First-principles data

Crystal, Symmetry, Functional, Enthalpy of formation [eV/atom]
Ag3RuCl6, C2, r2SCAN+rVV10, -0.71
iron aluminum germanide (FeAl2Ge), "P2/m, No. 10", r2SCAN, -0.15
barium vanadium carbide (BaVC), "P4/nmm, No. 129", r2SCAN, -0.31
SrIr2O5, P42/mnm, r2SCAN, -1.42
FeNb15O11, P4/mmm, r2SCAN, -1.74
AuGeN, "Pca2_1, No. 29", r2SCAN, 0.05
SrTeSe2, Aea2, r2SCAN+rVV10, -1.13
FeScGeSe5, P-1, r2SCAN+rVV10, -0.80
chromium nickel silicide (CrNiSi2), "P2_1, No. 4", r2SCAN, -0.29
lanthanum titanium gold oxide (La2TiAu4O2), "I4/mmm, No. 139", r2SCAN, -1.71
mercury zinc fluoride (Hg2ZnF6), "Cmce, No. 64", r2SCAN, -1.87
intermetallic CoPdZn2, "P4/mmm, No. 123", r2SCAN, -0.26